Relaxed structures from a DFT study of the aqueous half-reaction [Cu(H2PO2)(H2O)5]⁺ + e⁻ ⇌ [Cu(H2PO2)(H2O)2] + 3 H2O; ligand, in any protonation state: hypophosphite

They can include metastable forms and fragments. Learned potentials proposed many of the starting structures.

A dissolved species (1 Cu, 6 H, 4 O and 1 P atoms, singlet), relaxed in B3LYP-D4 in a continuum of water:
12
pbc="F F F"
Cu -0.175 -1.104 -0.044
O 0.766 -0.274 1.4
P 1.128 1.205 1.571
O 0.587 2.174 0.545
H 2.534 1.289 1.62
H 0.712 1.584 2.863
O -1.085 -2.427 -1.188
O -0.691 0.76 -1.387
H -0.754 -3.339 -1.139
H -1.088 -2.201 -2.134
H -0.289 1.4 -0.747
H -1.644 0.934 -1.359

A dissolved species (1 Cu, 4 H, 3 O and 1 P atoms, singlet), relaxed in B3LYP-D4 in a continuum of water:
9
pbc="F F F"
Cu 0.614 -0.894 -0.132
O -1.076 -0.403 0.468
P -1.676 1.013 0.568
O -0.8 2.114 1.094
H -2.83 0.859 1.362
H -2.17 1.347 -0.71
O 2.338 -1.512 -0.708
H 3.096 -1.08 -0.277
H 2.505 -1.444 -1.664

A dissolved species (1 Cu, 6 H, 4 O and 1 P atoms, singlet), relaxed in B3LYP-D4 in a continuum of water:
12
pbc="F F F"
Cu 0.36 0.693 -0.816
O 0.313 1.233 1.018
P -0.014 0.385 2.251
O -0.348 -1.071 2.025
H 1.078 0.499 3.135
H -1.074 1.024 2.926
O 0.608 0.684 -2.772
O -0.137 -1.603 -0.632
H 0.398 1.511 -3.238
H -1.008 -1.796 -1.01
H 0.108 -0.01 -3.233
H -0.283 -1.549 0.346

A dissolved species (1 Cu, 4 H, 3 O and 1 P atoms, singlet), relaxed in B3LYP-D4 in a continuum of water:
9
pbc="F F F"
Cu 0.741 -0.308 -0.622
O 0.059 -0.369 1.107
P -1.16 0.384 1.676
O -1.282 1.851 1.382
H -1.111 0.147 3.064
H -2.313 -0.301 1.242
O 1.461 -0.235 -2.399
H 2.432 -0.219 -2.457
H 1.173 -0.95 -2.993

A dissolved species with 12 outer waters (1 Cu, 30 H, 16 O and 1 P atoms, singlet), relaxed in B3LYP-D4 in a continuum of water:
48
pbc="F F F"
Cu 0.861 0.479 1.281
O 1.44 1.002 3.051
P 0.875 0.48 4.381
O 0.013 -0.761 4.297
H 1.968 0.259 5.238
H 0.154 1.53 4.981
O 0.47 0.589 -0.622
O 0.463 -1.788 1.767
H 0.403 1.535 -0.935
H -0.422 -2.062 1.435
H -0.401 0.158 -0.863
H 0.341 -1.631 2.73
O 2.011 -1.165 -2.063
H 1.582 -0.426 -1.568
H 2.781 -0.781 -2.509
O -1.931 -2.536 0.576
H -2.659 -3.042 0.968
H -1.473 -3.153 -0.062
O -2.385 -0.335 2.854
H -2.287 -0.89 2.064
H -1.563 -0.499 3.367
O -0.294 -1.965 -3.301
H 0.619 -1.726 -3.003
H -0.19 -2.479 -4.116
O -2.189 1.991 -2.455
H -2.219 1.149 -1.956
H -1.426 2.473 -2.068
O 2.028 3.652 2.66
H 1.863 2.693 2.83
H 2.904 3.685 2.246
O 1.969 -3.177 -0.109
H 1.569 -2.702 0.653
H 2.121 -2.477 -0.78
O -1.817 -0.577 -1.344
H -1.486 -1.127 -2.082
H -2.036 -1.215 -0.626
O 0.027 4.441 0.979
H 0.776 4.19 1.579
H 0.049 5.408 0.931
O 0.136 3.128 -1.357
H 0.789 3.538 -1.944
H 0.124 3.673 -0.523
O -0.901 0.605 -4.571
H -0.717 -0.25 -4.136
H -1.361 1.133 -3.881
O -0.482 -3.932 -1.204
H 0.413 -3.769 -0.817
H -0.511 -3.325 -1.974

A dissolved species with 12 outer waters (1 Cu, 28 H, 15 O and 1 P atoms, singlet), relaxed in B3LYP-D4 in a continuum of water:
45
pbc="F F F"
Cu -0.989 0.791 -2.056
O -2.76 0.965 -1.468
P -3.235 1.836 -0.291
O -2.343 1.889 0.929
H -4.508 1.351 0.054
H -3.447 3.137 -0.777
O 0.794 0.579 -2.668
H 1.031 -0.389 -2.667
H 1.424 1.05 -2.034
O 4.096 0.168 0.136
H 4.742 0.619 0.699
H 3.565 -0.394 0.753
O 2.475 -1.371 1.721
H 2.926 -1.925 2.376
H 1.865 -0.784 2.239
O 2.258 1.902 -0.95
H 1.586 2.054 -0.243
H 2.935 1.308 -0.542
O -3.122 -1.846 -1.458
H -2.637 -2.102 -0.63
H -3.103 -0.866 -1.453
O 1.235 4.86 1.624
H 0.926 3.945 1.418
H 1.972 5.011 1.014
O -1.426 -2.627 -3.435
H -1.663 -2.119 -4.226
H -2.063 -2.324 -2.732
O -1.749 -2.533 0.792
H -1.771 -1.75 1.387
H -0.799 -2.644 0.536
O -1.832 -0.281 2.442
H -2.472 -0.328 3.168
H -2.09 0.514 1.903
O 0.757 0.322 2.954
H -0.195 0.048 2.892
H 0.906 0.572 3.878
O 1.078 -2.08 -2.613
H 0.177 -2.321 -2.965
H 1.719 -2.535 -3.18
O 0.866 -2.911 0.044
H 1.459 -2.361 0.604
H 1.007 -2.607 -0.88
O 0.388 2.306 1.042
H 0.602 1.663 1.757
H -0.584 2.205 0.906

A dissolved species with 12 outer waters (1 Cu, 32 H, 17 O and 1 P atoms, singlet), relaxed in B3LYP-D4 in a continuum of water:
51
pbc="F F F"
Cu -0.16 1.153 0.08
O 0.413 1.25 1.92
P 0.484 0.009 2.818
O -0.593 -1.039 2.608
H 1.749 -0.584 2.658
H 0.457 0.462 4.148
O -1.02 1.41 -1.648
O -0.93 -2.206 0.101
H -1.999 1.602 -1.575
H -1.779 -1.808 -0.186
H -0.957 0.589 -2.213
H -0.811 -1.862 1.015
O 1.249 -0.67 -0.568
H 1.422 -0.519 -1.523
H 0.51 -1.32 -0.498
O -3.648 1.614 -1.342
H -4.141 1.64 -2.177
H -3.708 0.676 -1.028
O -3.25 -0.309 2.269
H -3.701 -0.968 2.847
H -2.293 -0.497 2.405
O -3.45 -0.916 -0.336
H -3.457 -0.719 0.644
H -4.18 -1.536 -0.48
O -0.76 -0.76 -3.222
H -0.914 -1.561 -2.696
H 0.211 -0.721 -3.339
O 4.477 0.504 -2.128
H 5.324 0.592 -2.59
H 4.187 1.429 -1.903
O 1.073 2.669 -2.927
H 0.217 2.416 -2.512
H 0.855 3.273 -3.653
O 3.41 2.888 -1.389
H 3.202 2.671 -0.448
H 2.552 2.874 -1.864
O 1.951 0.027 -3.214
H 2.903 0.05 -2.969
H 1.683 0.974 -3.221
O -4.222 -2.27 4.001
H -3.296 -2.566 4.191
H -4.633 -3.014 3.536
O -1.565 -2.798 4.458
H -1.147 -2.193 3.797
H -1.257 -3.685 4.217
O 3.811 -0.489 0.421
H 2.88 -0.691 0.167
H 4.219 -0.236 -0.435
O 3.078 2.074 1.24
H 3.405 1.165 1.037
H 2.147 1.928 1.505
